Relaxed structures from a DFT study of interstitial O near the interface of amorphous HfO2 on amorphous InGa3Zn2O8

They can include metastable forms and reference structures, such as a clean host or a free molecule. Learned potentials proposed many of the starting structures, and made any amorphous part.

A periodic cell (Ga30Hf40In10O161Zn20, charge -1, net moment 1 μB), relaxed in r2SCAN:
261
Lattice="11 0 0 0 11 0 0 0 25.96" pbc="T T T"
O 7.81 1.204 0.057
O 3.281 3.726 0.197
O 6.193 8.598 0.183
Ga 1.728 9.419 0.499
O 1.785 1.766 0.633
O 4.483 0.099 0.708
In 9.542 2.304 0.765
Ga 1.531 3.935 0.909
O 4.562 6.036 0.852
O 0.247 8.304 0.861
O 3.354 8.557 0.895
Zn 3.848 2.023 1.011
O 9.94 6.071 1.041
Zn 6.324 0.949 1.338
O 7.837 10.397 1.281
O 1.74 5.685 1.477
O 7.157 5.627 1.579
Zn 6.895 7.599 1.741
In 9.885 9.867 1.796
Zn 5.43 4.632 1.944
O 5.775 2.716 2.018
O 1.238 10.365 2.009
Ga 0.379 6.755 2.117
Ga 4.423 9.717 2.108
O 10.223 0.987 2.305
O 8.641 8.179 2.348
Ga 1.306 1.26 2.369
O 8.799 3.479 2.422
Ga 8.849 5.347 2.458
In 3.312 6.721 2.483
O 1.02 3.254 2.627
O 3.173 1.685 2.769
O 5.185 7.995 2.847
O 5.751 10.937 3.028
O 1.553 7.775 3.149
Zn 7.204 2.936 3.325
O 4.173 4.894 3.528
O 10.521 5.784 3.523
O 3.405 9.871 3.684
Zn 3.018 3.268 3.776
Ga 1.476 9.564 3.771
O 10.301 9.642 3.984
Zn 4.123 0.646 4.086
Ga 0.386 4.263 4.055
O 8.073 5.993 4.136
O 1.187 0.666 4.249
In 8.989 7.918 4.393
Ga 6.817 10.533 4.434
In 10.107 0.851 4.47
Ga 5.336 7.878 4.704
O 8.065 0.853 4.879
O 3.436 7.069 4.885
O 7.022 8.79 4.856
O 10.377 3.019 5.01
O 6.586 3.464 5.042
O 1.958 4.466 5.027
Ga 3.632 5.295 5.348
O 3.611 1.988 5.401
Ga 7.165 5.136 5.446
O 5.763 6.327 5.652
O 1.556 9.321 5.668
O 5.834 0.227 5.897
In 1.845 1.108 6.168
Zn 5.05 2.921 6.226
Ga 2.752 8.115 6.226
O 9.69 7.834 6.371
O 4.595 8.649 6.461
O 10.75 0.3 6.584
Ga 7.455 1.099 6.684
Zn 10.889 9.305 6.655
Ga 10.463 3.382 6.795
O 4.178 4.56 6.962
Ga 4.804 10.355 7.135
O 7.891 5.179 7.18
O 0.991 2.554 7.413
O 10.509 5.111 7.351
Zn 5.692 7.137 7.395
O 3.075 10.94 7.446
O 6.317 2.284 7.55
O 9.053 2.314 7.496
Ga 9.103 6.583 7.581
O 2.086 7.373 7.761
O 8.285 10.747 7.752
Ga 9.876 0.659 8.197
O 7.409 7.614 8.225
Zn 0.938 5.862 8.288
In 7.692 3.6 8.623
O 0.429 9.758 8.647
O 5.806 10.413 8.642
Ga 7.46 9.399 8.847
Ga 4.227 4.644 8.875
O 4.589 6.624 8.928
Ga 2.213 10.269 8.947
Zn 1.8 2.643 9.062
Zn 5.484 1.502 9.184
O 3.798 2.83 9.183
O 10.204 6.902 9.178
Ga 2.885 7.346 9.5
O 2.39 5.427 9.632
O 3.492 9.135 9.633
O 6.053 4.587 9.656
O 1.977 0.735 9.986
O 9.906 1.003 10.018
O 7.2 2.031 10.036
Ga 10.73 8.671 10.001
O 8.957 9.319 10.107
In 6.345 6.635 10.22
O 8.879 4.156 10.386
O 6.448 8.818 10.488
Ga 9.576 5.86 10.643
O 1.343 7.812 10.612
Ga 4.896 9.876 10.705
O 4.885 0.7 10.824
O 1.136 3.11 10.782
Ga 8.306 0.93 11.005
Zn 0.488 0.445 11.127
In 3.332 1.963 11.239
O 8.18 6.85 11.182
Zn 7.177 3.483 11.476
Ga 1.845 4.761 11.456
O 3.563 4.003 11.698
O 10.979 5.316 11.675
Ga 7.983 8.794 11.686
O 0.08 9.598 11.849
O 5.066 6.693 11.875
In 10.233 3.154 12.006
O 7.727 10.665 12.201
O 4.56 9.382 12.422
O 8.299 2.119 12.472
Ga 4.731 5.069 12.541
Ga 1.129 8.032 12.496
O 10.92 1.288 12.781
O 2.116 6.308 12.833
O 2.752 0.898 12.918
O 6.261 4.155 12.95
Zn 5.71 8.05 13.214
O 1.274 3.715 13.312
O 10.587 7.399 13.4
O 7.613 8.222 13.375
Zn 10.343 10.415 13.447
Zn 3.449 10.204 13.638
O 9.693 4.207 13.794
Hf 0.244 5.515 13.872
Hf 7.384 0.805 14.072
Hf 1.494 1.912 14.089
O 2.096 8.614 14.052
O 4.317 5.238 14.388
Zn 8.907 7.4 14.548
O 5.688 2.033 14.665
Hf 3.17 6.913 14.718
O 8.911 10.686 14.718
Hf 5.797 4.027 15.022
O 4.904 7.937 14.972
O 0.55 10.875 15.026
O 6.107 10.612 15.234
O 8.402 2.138 15.319
O 1.658 5.647 15.376
O 2.952 2.402 15.463
O 3.296 10.55 15.525
O 7.376 5.069 15.569
O 10.077 5.946 15.607
O 0.263 2.31 15.683
Hf 9.179 4.052 15.819
Hf 9.909 0.872 16.091
Hf 4.57 0.995 16.078
Hf 1.53 9.478 16.135
O 7.929 7.877 16.153
Hf 6.149 8.868 16.427
O 2.666 7.677 16.596
O 10.972 8.119 16.677
O 5.411 3.979 16.999
Hf 1.804 3.041 17.114
O 10.962 4.16 17.084
Hf 0.689 6.233 17.096
O 5.471 7.19 17.548
O 10.126 10.392 17.454
O 5.92 1.21 17.555
O 8.45 4.282 17.7
Hf 9.119 8.508 17.728
O 3.483 1.909 17.838
Hf 6.868 5.637 17.789
O 9.485 1.841 17.858
O 4.919 9.717 17.904
O 7.485 9.726 17.87
O 2.114 10.113 17.858
O 2.175 4.853 18.027
Hf 3.658 8.095 18.426
O 1.033 1.82 18.479
O 8.235 6.868 18.672
Hf 5.256 2.857 18.758
Hf 10.069 3.653 18.917
O 10.746 5.802 18.921
O 1.628 7.549 18.986
Hf 9.999 0.397 19.235
Hf 6.371 10.963 19.197
Hf 2.661 0.528 19.261
O 6.139 4.752 19.424
O 10.104 8.507 19.535
O 3.81 6.468 19.645
O 6.905 2.114 19.709
O 4.612 0.954 19.92
Hf 1.728 5.645 19.949
O 3.219 9.452 20.051
O 0.726 10.828 20.147
O 8.298 10.82 20.116
O 8.849 4.558 20.222
O 9.876 2.068 20.4
O 4.186 3.491 20.387
O 0.704 3.919 20.357
Hf 9.439 6.541 20.471
Hf 0.94 8.813 20.51
O 6.068 9.766 20.896
O 2.378 1.656 21.001
Hf 7.496 3.384 21.169
Hf 4.668 5.383 21.179
O 0.378 6.866 21.285
O 7.991 7.703 21.308
Hf 0.557 2.191 21.499
O 2.617 5.675 21.759
Hf 8.019 9.666 21.827
Hf 4.308 9.08 21.853
Hf 4.155 2.055 21.971
O 6.543 4.96 22.006
O 5.219 7.22 22.018
O 10.08 9.473 22.003
O 2.246 8.513 22.121
O 6.186 2.155 22.366
O 9.109 5.701 22.418
O 4.15 0.004 22.468
O 8.63 2.941 22.779
O 4.145 3.995 22.844
O 0.573 0.698 22.942
Hf 7.24 6.674 22.952
Hf 1.62 6.864 23.141
O 0.445 3.256 23.188
O 7.141 8.7 23.513
O 8.437 10.969 23.468
Hf 9.844 4.377 23.831
Hf 10.522 10.225 23.833
O 3.145 1.785 23.953
O 4.215 9 24.02
Hf 7.25 2.077 24.142
O 0.463 8.373 24.142
O 0.182 5.876 24.254
O 3.127 6.368 24.422
O 5.983 0.379 24.511
O 5.817 6.111 24.517
Hf 3.946 10.97 24.508
Hf 1.114 1.78 24.696
Hf 4.343 4.576 24.692
O 8.436 6.315 24.7
O 5.978 3.426 24.99
O 1.953 10.543 25.034
Hf 7.393 9.987 25.138
O 8.569 3.556 25.204
O 10.484 0.758 25.325
Hf 10.109 7.27 25.333
O 9.276 9.171 25.294
Hf 4.607 7.545 25.381
O 0.129 3.477 25.706
Zn 7.264 5.002 25.699

A periodic cell (Ga30Hf40In10O161Zn20, charge -1, net moment 1 μB), relaxed in r2SCAN:
261
Lattice="11 0 0 0 11 0 0 0 25.96" pbc="T T T"
O 6.159 8.354 0.002
Ga 1.737 9.461 0.553
O 4.455 10.947 0.676
O 0.665 1.65 0.758
Ga 1.192 4.204 0.834
O 4.46 5.714 0.783
In 9.556 2.384 0.855
O 0.213 8.41 0.904
O 3.334 8.462 0.875
Zn 4.826 1.881 0.979
O 10.053 6.073 0.986
O 7.7 9.85 1.274
O 1.73 5.848 1.39
O 7.167 5.814 1.691
Zn 7.035 7.901 1.748
Zn 7.245 0.723 1.763
In 9.737 9.754 1.89
Zn 5.633 4.612 2.053
Ga 0.391 6.893 2.147
Ga 4.476 9.7 2.061
O 1.22 10.453 2.051
O 6.183 2.686 2.164
Ga 1.573 1.336 2.285
O 9.304 0.843 2.433
O 3.36 1.88 2.35
In 3.364 6.701 2.434
O 9.003 3.696 2.459
Ga 8.9 5.602 2.502
O 8.893 7.828 2.51
O 1.135 3.4 2.578
O 5.211 8.026 2.815
O 5.873 10.982 3.043
O 1.65 7.843 3.142
Zn 7.57 2.998 3.503
O 4.261 4.947 3.519
Zn 3.033 3.391 3.559
O 10.616 5.898 3.554
O 3.446 10.036 3.594
Ga 1.541 9.611 3.736
Zn 4.225 0.821 3.838
Ga 0.386 4.315 4.036
O 10.353 9.672 4.035
O 1.195 0.91 4.124
O 8.201 5.963 4.323
In 10.109 0.866 4.44
Ga 6.823 10.59 4.547
In 9.056 7.904 4.553
Ga 5.378 7.887 4.684
O 7.054 8.819 4.837
O 3.482 7.092 4.874
O 8.093 0.891 5.003
O 10.371 3.073 4.991
O 1.992 4.497 4.97
O 6.68 3.483 5.112
O 3.65 2.086 5.17
Ga 3.645 5.304 5.339
Ga 7.187 5.16 5.558
O 1.641 9.433 5.628
O 5.789 6.366 5.677
O 5.833 0.31 5.953
In 1.905 1.255 6.069
Zn 5.085 2.905 6.163
Ga 2.781 8.158 6.189
O 4.61 8.715 6.438
O 9.764 7.912 6.487
O 10.821 0.387 6.558
Zn 10.972 9.395 6.633
Ga 7.483 1.164 6.766
Ga 10.472 3.427 6.783
O 4.202 4.544 6.933
Ga 4.792 10.411 7.151
O 7.891 5.236 7.295
O 10.513 5.161 7.336
O 3.083 0.078 7.416
O 1.058 2.665 7.358
Zn 5.703 7.226 7.396
O 9.094 2.359 7.542
O 6.315 2.346 7.584
Ga 9.121 6.63 7.645
O 2.076 7.434 7.716
O 8.326 10.793 7.789
Ga 9.938 0.68 8.203
O 7.423 7.68 8.219
Zn 0.951 5.9 8.263
O 0.423 9.834 8.641
O 5.821 10.46 8.646
In 7.706 3.632 8.679
Ga 4.242 4.671 8.844
O 4.586 6.667 8.897
Ga 7.475 9.449 8.86
Ga 2.216 10.359 8.902
Zn 1.789 2.683 9.05
Zn 5.481 1.559 9.202
O 3.789 2.87 9.181
O 10.224 6.929 9.22
Ga 2.888 7.406 9.457
O 3.5 9.203 9.549
O 2.392 5.478 9.6
O 6.036 4.622 9.663
O 1.968 0.789 9.982
O 9.934 1.034 10.034
Ga 10.745 8.717 10.002
O 7.208 2.054 10.066
O 8.965 9.351 10.119
In 6.339 6.665 10.204
O 8.883 4.177 10.436
O 6.444 8.848 10.481
O 1.377 7.868 10.594
Ga 9.576 5.886 10.676
Ga 4.891 9.915 10.677
O 4.87 0.736 10.819
O 1.144 3.159 10.778
Ga 8.328 0.942 11.009
Zn 0.511 0.46 11.155
In 3.325 2.011 11.234
O 8.169 6.877 11.175
Ga 1.852 4.827 11.421
Zn 7.212 3.487 11.534
O 3.547 4.045 11.692
O 10.989 5.341 11.684
Ga 7.976 8.816 11.684
O 0.082 9.614 11.841
O 5.072 6.71 11.864
In 10.27 3.152 12.021
O 7.718 10.684 12.2
O 4.523 9.388 12.38
O 8.334 2.116 12.491
Ga 4.741 5.088 12.527
Ga 1.135 8.049 12.486
O 10.955 1.294 12.815
O 2.105 6.326 12.816
O 2.776 0.926 12.911
O 6.231 4.133 12.967
Zn 5.695 8.08 13.193
O 1.262 3.717 13.347
O 10.583 7.421 13.389
O 7.599 8.245 13.369
Zn 10.337 10.412 13.451
Zn 3.454 10.22 13.629
O 9.682 4.215 13.785
Hf 0.231 5.528 13.87
O 2.102 8.624 14.038
Hf 7.395 0.811 14.08
Hf 1.546 1.932 14.113
O 4.278 5.25 14.363
Zn 8.91 7.452 14.541
O 5.707 2.019 14.682
Hf 3.157 6.926 14.707
O 8.897 10.674 14.73
O 4.892 7.949 14.949
Hf 5.704 4.008 15.039
O 0.5 10.792 15.026
O 6.101 10.609 15.238
O 8.45 2.137 15.321
O 1.633 5.678 15.364
O 3.025 2.459 15.471
O 3.264 10.591 15.508
O 7.29 5.064 15.564
O 10.037 5.965 15.593
O 0.393 2.175 15.768
Hf 9.096 4.099 15.792
Hf 9.916 0.845 16.108
Hf 4.58 0.984 16.104
O 7.907 7.869 16.143
Hf 1.528 9.458 16.131
Hf 6.128 8.861 16.416
O 2.668 7.681 16.588
O 10.955 8.114 16.683
O 5.364 3.928 17.006
O 10.926 4.128 17.024
Hf 1.812 3.009 17.145
Hf 0.653 6.215 17.088
O 5.434 7.189 17.538
O 10.068 10.38 17.494
O 5.934 1.206 17.585
O 8.404 4.263 17.685
Hf 9.09 8.482 17.731
Hf 6.813 5.63 17.791
O 9.479 1.827 17.877
O 3.47 1.859 17.858
O 4.885 9.73 17.867
O 7.446 9.686 17.88
O 2.086 10.116 17.854
O 2.141 4.841 18.019
Hf 3.636 8.089 18.431
O 1.018 1.838 18.553
O 8.191 6.834 18.666
Hf 5.253 2.84 18.795
Hf 10.039 3.634 18.882
O 10.703 5.761 18.892
O 1.593 7.525 18.965
Hf 6.353 10.93 19.196
Hf 9.983 0.406 19.264
Hf 2.642 0.493 19.289
O 6.015 4.781 19.387
O 10.058 8.419 19.527
O 3.782 6.48 19.677
O 6.89 2.103 19.779
Hf 1.72 5.643 19.939
O 4.604 0.919 19.95
O 3.225 9.44 20.04
O 0.705 10.779 20.134
O 8.281 10.788 20.111
O 8.795 4.501 20.195
O 4.14 3.43 20.403
O 0.674 3.926 20.35
O 9.839 2.073 20.455
Hf 9.403 6.454 20.464
Hf 0.87 8.771 20.5
O 6.052 9.665 20.846
O 2.352 1.596 21.055
Hf 4.666 5.306 21.176
Hf 7.589 3.259 21.285
O 0.342 6.794 21.272
O 7.971 7.593 21.315
Hf 0.558 2.263 21.514
O 2.599 5.595 21.749
Hf 4.285 8.997 21.846
Hf 7.972 9.563 21.775
O 10.13 9.376 21.92
Hf 4.179 1.974 21.979
O 6.546 4.857 21.963
O 5.196 7.13 22.062
O 2.227 8.438 22.058
O 9.03 5.563 22.443
O 6.185 2.118 22.457
O 4.217 10.903 22.474
O 8.653 2.788 22.921
O 4.177 3.94 22.873
O 0.631 0.701 22.953
Hf 7.186 6.588 22.958
Hf 1.6 6.799 23.109
O 0.469 3.268 23.227
O 7.049 8.63 23.448
O 8.435 10.77 23.37
Hf 10.489 10.162 23.715
O 3.196 1.682 23.907
Hf 9.757 4.312 23.902
O 4.092 8.89 24.036
O 0.114 5.889 24.173
O 0.568 8.394 24.169
Hf 7.133 2.091 24.32
O 3.06 6.228 24.402
O 5.765 5.867 24.52
Hf 3.98 10.874 24.529
O 6.021 0.278 24.568
O 10.389 1.014 24.721
O 8.424 6.526 24.697
Hf 1.254 1.884 24.753
Hf 4.109 4.365 24.769
Hf 7.39 9.855 25.109
O 8.174 3.752 25.174
O 9.36 9.226 25.245
O 1.976 10.717 25.193
O 5.482 2.95 25.341
Hf 10.172 7.294 25.317
Hf 4.536 7.379 25.342
O 2.485 3.497 25.659
O 10.784 3.695 25.688
Zn 7.252 5.344 25.793
O 8.007 1.155 25.942

A periodic cell (Ga30Hf40In10O161Zn20, charge -1, net moment 1 μB), relaxed in r2SCAN:
261
Lattice="11 0 0 0 11 0 0 0 25.96" pbc="T T T"
Ga 1.52 9.439 0.299
O 0.56 1.537 0.616
O 4.585 10.938 0.647
Ga 1.127 4.255 0.796
O 4.457 5.714 0.76
O 3.276 8.476 0.8
In 9.487 2.452 0.907
Zn 4.853 1.872 0.999
O 10.081 5.915 1.014
O 0.147 8.297 1
O 7.766 9.828 1.227
O 1.721 5.842 1.408
Zn 7.262 0.677 1.746
O 7.143 5.822 1.702
Zn 7.041 7.916 1.751
In 9.801 9.829 1.835
Ga 4.368 9.667 1.982
O 1.284 10.395 1.975
Zn 5.623 4.625 2.076
Ga 1.517 1.273 2.18
O 6.162 2.719 2.172
Ga 0.392 6.87 2.225
O 3.301 1.858 2.272
In 3.361 6.707 2.41
O 9.247 0.913 2.466
O 1.023 3.321 2.47
O 8.976 3.723 2.525
Ga 8.872 5.631 2.538
O 8.893 7.779 2.486
O 5.179 8.025 2.786
O 5.899 0.02 3.031
O 1.674 7.817 3.19
Zn 7.549 2.948 3.531
Zn 2.998 3.356 3.485
O 4.219 4.932 3.493
O 10.612 5.871 3.593
O 3.466 10.032 3.575
Ga 1.565 9.612 3.683
Zn 4.227 0.825 3.773
Ga 0.329 4.241 3.971
O 10.325 9.686 3.983
O 1.177 0.885 4.059
In 10.091 0.858 4.442
O 8.197 5.989 4.351
In 9.024 7.949 4.529
Ga 6.802 10.618 4.549
Ga 5.355 7.89 4.663
O 7.026 8.839 4.809
O 1.959 4.417 4.877
O 3.47 7.062 4.892
O 8.078 0.909 5.023
O 10.356 3.035 4.993
O 3.644 2.068 5.121
O 6.655 3.497 5.118
Ga 3.579 5.263 5.304
Ga 7.171 5.17 5.562
O 1.636 9.45 5.593
O 5.792 6.389 5.673
O 5.821 0.327 5.966
In 1.891 1.245 6.017
Zn 5.064 2.892 6.144
Ga 2.76 8.161 6.167
O 4.586 8.731 6.417
O 10.811 0.382 6.543
O 9.744 7.934 6.47
Zn 10.979 9.393 6.621
Ga 7.469 1.173 6.781
Ga 10.473 3.426 6.777
O 4.154 4.532 6.904
Ga 4.77 10.419 7.146
O 1.061 2.652 7.337
O 7.886 5.243 7.298
O 10.513 5.165 7.319
O 3.063 0.095 7.405
Zn 5.685 7.252 7.378
O 6.301 2.363 7.587
O 9.094 2.366 7.552
Ga 9.114 6.641 7.622
O 2.045 7.464 7.708
O 8.315 10.805 7.803
Ga 9.939 0.679 8.2
O 7.406 7.692 8.216
Zn 0.931 5.918 8.263
O 0.406 9.856 8.639
O 5.802 10.465 8.642
In 7.699 3.642 8.68
Ga 4.231 4.683 8.818
O 4.567 6.68 8.877
Ga 7.46 9.459 8.859
Ga 2.203 10.379 8.894
Zn 1.779 2.687 9.036
Zn 5.471 1.571 9.199
O 3.777 2.886 9.178
O 10.211 6.937 9.207
Ga 2.872 7.422 9.441
O 3.482 9.218 9.548
O 6.021 4.638 9.643
O 2.377 5.497 9.591
O 1.959 0.801 9.987
O 9.928 1.042 10.037
Ga 10.733 8.728 9.996
O 7.198 2.068 10.073
O 8.955 9.359 10.122
In 6.328 6.678 10.184
O 8.875 4.186 10.441
O 6.432 8.861 10.482
O 1.36 7.88 10.589
Ga 9.566 5.897 10.67
Ga 4.876 9.927 10.677
O 4.857 0.748 10.813
O 1.137 3.176 10.771
Ga 8.32 0.951 11.008
Zn 0.499 0.471 11.157
In 3.318 2.03 11.229
O 8.157 6.886 11.169
Ga 1.845 4.849 11.408
Zn 7.215 3.495 11.542
O 3.537 4.065 11.691
O 10.982 5.359 11.683
Ga 7.965 8.824 11.682
O 0.078 9.628 11.844
O 5.075 6.724 11.859
In 10.271 3.162 12.017
O 7.705 10.696 12.201
O 4.512 9.404 12.385
O 8.341 2.122 12.493
Ga 4.739 5.102 12.52
Ga 1.132 8.068 12.486
O 10.97 1.308 12.829
O 2.098 6.348 12.813
O 2.796 0.956 12.928
O 6.221 4.136 12.969
Zn 5.687 8.094 13.192
O 1.266 3.743 13.35
O 10.58 7.441 13.397
O 7.592 8.256 13.368
Zn 10.343 10.417 13.46
Zn 3.447 10.235 13.643
O 9.687 4.225 13.784
Hf 0.228 5.548 13.87
O 2.102 8.641 14.043
Hf 7.396 0.818 14.081
Hf 1.559 1.965 14.111
O 4.275 5.269 14.359
Zn 8.912 7.482 14.541
O 5.713 2.027 14.687
Hf 3.158 6.946 14.707
O 8.891 10.679 14.732
Hf 5.689 4.017 15.04
O 4.894 7.967 14.956
O 0.48 10.762 15.047
O 8.463 2.143 15.322
O 6.099 10.62 15.256
O 1.633 5.701 15.363
O 3.037 2.485 15.486
O 3.259 10.605 15.531
O 7.278 5.07 15.572
O 10.037 5.974 15.598
O 0.419 2.146 15.781
Hf 9.091 4.111 15.787
Hf 9.916 0.841 16.112
Hf 4.583 0.997 16.11
O 7.919 7.902 16.145
Hf 1.531 9.464 16.159
Hf 6.129 8.867 16.431
O 2.68 7.692 16.597
O 10.963 8.112 16.71
O 5.361 3.91 17.011
O 10.927 4.119 17.016
Hf 0.658 6.209 17.094
Hf 1.812 2.99 17.16
O 5.445 7.176 17.535
O 10.065 10.384 17.512
O 5.921 1.193 17.605
O 8.408 4.259 17.68
Hf 9.095 8.487 17.745
Hf 6.82 5.62 17.798
O 3.455 1.846 17.878
O 9.481 1.83 17.883
O 4.895 9.707 17.906
O 7.45 9.693 17.909
O 2.065 10.128 17.894
O 2.142 4.821 18.022
Hf 3.647 8.068 18.444
O 1 1.817 18.584
O 8.203 6.83 18.659
Hf 5.248 2.832 18.801
Hf 10.044 3.633 18.886
O 10.719 5.74 18.9
O 1.608 7.498 18.973
Hf 6.369 10.927 19.227
Hf 10.004 0.423 19.27
Hf 2.623 0.497 19.33
O 6.019 4.763 19.392
O 10.071 8.416 19.545
O 3.797 6.457 19.672
O 6.892 2.083 19.784
O 4.592 0.926 19.971
Hf 1.734 5.61 19.952
O 3.223 9.421 20.064
O 8.323 10.773 20.148
O 8.784 4.503 20.172
O 0.685 10.777 20.208
O 4.109 3.439 20.391
O 0.669 3.898 20.377
O 9.8 2.085 20.484
Hf 9.425 6.451 20.46
Hf 0.886 8.75 20.515
O 6.085 9.686 20.89
O 2.312 1.583 21.128
Hf 4.703 5.308 21.174
Hf 7.631 3.231 21.28
O 0.383 6.772 21.266
O 7.979 7.593 21.305
Hf 0.515 2.256 21.582
O 2.631 5.607 21.758
Hf 8.03 9.54 21.808
Hf 4.312 9.013 21.857
Hf 4.187 2.002 21.963
O 6.593 4.855 21.954
O 10.211 9.233 22.016
O 5.213 7.13 22.051
O 2.217 8.469 22.11
O 6.202 2.133 22.444
O 9.074 5.574 22.384
O 4.2 10.93 22.465
O 4.226 3.973 22.863
O 8.676 2.807 22.961
Hf 7.213 6.575 22.957
Hf 1.655 6.798 23.108
O 0.379 0.834 23.238
O 0.515 3.347 23.227
O 7.057 8.625 23.433
O 8.56 10.762 23.421
Hf 10.527 10.093 23.793
O 3.243 1.761 23.904
Hf 9.711 4.372 23.916
O 4.138 8.913 24.023
O 0.157 5.905 24.151
Hf 7.117 2.106 24.337
O 3.098 6.229 24.388
O 6.08 0.278 24.496
O 5.79 5.869 24.516
O 0.782 8.429 24.462
Hf 4.039 10.894 24.518
Hf 1.352 1.948 24.723
O 8.515 6.283 24.665
Hf 4.133 4.381 24.768
O 9.235 8.882 25.018
Hf 7.417 9.847 25.114
O 8.184 3.708 25.248
O 2.107 10.851 25.184
O 5.482 2.945 25.345
Hf 10.227 7.183 25.399
Hf 4.535 7.402 25.352
O 10.786 3.609 25.626
O 2.472 3.543 25.66
Zn 7.23 5.313 25.822
O 8.035 1.149 25.912
O 6.177 8.347 25.95
O 10.512 10.628 25.865
